Within HSE06 on r²SCAN geometries, an O atom (bonded to 2 In, 1 Ga and 1 Zn; 3.24 Å from the defect) at an O vacancy (charge 0; the missing O was bonded to 2 In and 1 Ga; nearest metals In at 1.7 Å, In at 1.8 Å, Ga at 2.2 Å, Ga at 2.9 Å and In at 3.4 Å) in a-InGaZnO4 at a low density of 5.24 g/cm³ (remark: such values missed their lab check; a learned potential made the glass) is found to have an oxygen-17 quadrupolar coupling C_Q of -1.88 MHz.